Computed values

We ran r2SCAN+rVV10 on Pm-3m SrMg(100) on I41/amd Mo2N(001), fit 2 and found that its interfacial work of separation is 2.24 J/m², its minimum distance across the interface d$_{min}$ is 2.13 Å and its ΔΦ (film relative to the substrate) is -0.292 eV.
When Im-3 IrAs3(110) on Fm-3m NaH(100) is calculated with r2SCAN+rVV10, the interfacial work of separation is 1.16 J/m², the minimum distance across the interface d$_{min}$ is 1.65 Å and the dipole potential step across the interface is 1.72 eV.